LDA on r2SCAN+rVV10 geometries gives a substrate-free Hf0.5Zr0.5O2 film 8 cation layers thick, cut parallel to the (-101) plane of the monoclinic P21/c crystal (layered Hf/Zr ordering, 3 adsorbed H2O per face, 35 Å² surface cell) (remark: not checked against measurements) a total energy referenced to the bulk monoclinic (P21/c) crystal and isolated H2O molecules at T = 0 K of -186.8 meV per cation.